Simulation summary

r2SCAN+rVV10 run on cubic Sn4Bi3(1 1 1) surface (I-43d, no. 220) finished: E_surf = 0.5 J/m^2
DFT (r2SCAN) run on K6O (I4/mmm), (105) surface (remark: perhaps lowered by a distortion) finished: E_surf = 0.1 J/m^2